{"compound": "BaBeAsH", "space_group": "P3m1", "method": "GGA-PBEsol", "static dielectric constant": 15}
{"compound": "SrCdO2", "space_group": "R-3m", "method": "GGA-PBEsol", "static dielectric constant": 18}
{"compound": "BeCaAsH", "space_group": "P3m1, no. 156", "method": "GGA-PBEsol", "static dielectric constant": 15}
{"compound": "NaSbO2", "space_group": "C2/c, no. 15", "method": "r2SCAN+D4", "static dielectric constant": 18}
{"compound": "TiGeSi2O8", "space_group": "Immm, no. 71", "system": "+0.8% (001) biaxial strain", "method": "r²SCAN", "static dielectric constant": 21}
{"compound": "ordered In0.2Ga0.8P", "space_group": "I-4m2, no. 119", "method": "r²SCAN", "static dielectric constant": 12}
{"compound": "ordered KSe0.5S0.5", "space_group": "P63mc, no. 186", "method": "GGA-PBEsol", "remark": "doubtful", "static dielectric constant": 7}
{"compound": "ordered In0.2Al0.8Sb", "space_group": "Cm, no. 8", "system": "same cell size and shape as GaAl4Sb5", "method": "r²SCAN", "static dielectric constant": 12}
{"compound": "InSbO3", "space_group": "R3m", "system": "at 1.5 GPa", "method": "LDA", "static dielectric constant": 11}
{"compound": "KFr2H3", "space_group": "I4/mmm, no. 139", "method": "GGA-PBEsol", "static dielectric constant": 17}
{"compound": "InTlNa2F6", "space_group": "R3, no. 146", "system": "shear strain of +4.5% between the [0001] and [11-20] directions", "method": "r²SCAN", "static dielectric constant": 8}
{"compound": "ordered Mg0.5HgZn0.5BeS3", "space_group": "Cm, no. 8", "method": "r²SCAN", "static dielectric constant": 11}